r2SCAN+D3(BJ) run on ordered CuSbSe₀.₅S₀.₅Te [P2/m, no. 10] (remark: doubtful: it includes the strain energy of another functional's geometry) finished: E_mix (ref. CuSbSeTe and CuSbSTe, both R-3m) = -0.111 meV atom⁻¹